First-principles data

Compound	Space group	Case	Functional	Work function [eV]
(11-20)-oriented Sr2P surface	R-3m	8.8 Å slab	PBEsol	2.5
(110)-oriented Hf2FeIn surface	P4/mmm	8.6 Å slab	HISS	4.5